Computed values

- V_O–2H complex near the interface of the HfO2/SiO2 stack with Si0.75Ge0.25(001) strained to Si, 2.8 Å into the amorphous SiO2 from interface 1, the upper (001) face of Si0.75Ge0.25 against SiO2: hybrid DFT (HSE06) (remark: one site in one model; not checked against measurements) binding energy (positive if bound) relative to 2 separate atoms of interstitial H 1.2 Å into the amorphous SiO2 (Fermi level at the VBM of Si0.75Ge0.25) 3.15 eV, binding energy (positive if bound) relative to 2 separate atoms of interstitial H 1.2 Å into the amorphous SiO2 (Fermi level at mid-gap of Si0.75Ge0.25) 2.23 eV, binding energy (positive if bound) relative to 2 separate atoms of interstitial H 1.2 Å into the amorphous SiO2 (Fermi level at the CBM of Si0.75Ge0.25) 1.32 eV